First-principles data

At the GGA-PBEsol level, Cd₆S₃Te₂Se (P31m, #157) (remark: doubtful: it includes the strain energy of another functional's geometry) shows an E_mix (ref. Cd₂SSe and Cd₂STe, both P3m1) of -0.654 meV/atom.